- IrPt (No. 141), (001)-oriented surface, 15.5 Å slab: r²SCAN surface energy 2.6 J/m2
- Ca4HfNb3N8 (No. 166): LDA density of states within about 0.4 eV of the Fermi level 0.307 states/eV per atom
- Sr2SnGe2 (No. 127), neutral Sr self-interstitial (Sr_i), 30-atom simulation cell: r²SCAN (remark: doubtful: the cell's symmetry or starting geometry may have kept it from a lower structure) density of states within about 0.4 eV of the Fermi level 0.357 states/eV per atom
- ordered Cs0.6Rb0.4I (No. 12), (100)-oriented surface, 22.9 Å slab: HSE06 surface energy 0.2 J/m2